Calculated properties

MgZr3Co2 (space group P4/mmm), (110) surface, 6.5 Å film | r²SCAN (remark: doubtful: it includes the strain energy of another functional's geometry) | surface energy: 1.5 J/m2
Rh2Co3 (space group I4/mmm), (101)-oriented surface, thickness t = 5.1 Å | r²SCAN (remark: doubtful: it includes the strain energy of another functional's geometry) | surface energy: 2.4 J/m2
BaSrCrO4 (space group P21/m), (010)-oriented surface, thickness t = 8.7 Å | r²SCAN+rVV10 (remark: doubtful: it includes the strain energy of another functional's geometry) | surface energy: 0.7 J/m2
Ca3Ir2Zn3 (space group Cmcm), (001) surface, 22.2 Å film | MACE-MPA-0 (machine-learned potential) | surface energy: 0.7 J/m2